Computed values

| compound | method | interlayer distance at the interface [angstrom] |
|---|---|---|
| film of TiAl(101) on Ti-terminated Ti3SiC2(0001) (312 MAX type) | r2SCAN+rVV10 | 2.47 |
| film of Pt(111) on Mg-terminated KMgF3(001) (cubic perovskite type) | r2SCAN+rVV10 | 2.77 |
| film of Ag(111) on Li2SiO3(100) (lithium metasilicate type) | r2SCAN+rVV10 | 2.58 |
| Ag(001) on SiO2(100) (rutile structure) | r2SCAN+rVV10 | 2.70 |
| film of Cd(0001) on BaWO4(001) (scheelite type) | r2SCAN+rVV10 | 2.79 |
| film of Mo(110) on In2O3(110) (bixbyite structure) | r2SCAN+rVV10 | 1.23 |
| Ru(0001) on Sr-ended SrSnO3(010) (orthorhombic perovskite structure) | r2SCAN+rVV10 | 2.42 |
| film of Pb(001) on ZrO2(−111) (baddeleyite structure) | r2SCAN+rVV10 | 2.33 |
| film of Pd(111) on ZrO2(−111) (baddeleyite structure) | r2SCAN+rVV10 | 1.61 |
| film of Au(111) on TiC(110) (rock salt type) | r2SCAN+rVV10 | 2.20 |
| Pb(001) on LaAlO3(10−14) (rhombohedral perovskite structure) | r2SCAN+rVV10 | 2.41 |
| film of Os(0001) on AlN(10−10) (wurtzite type) | r2SCAN+rVV10 | 2.14 |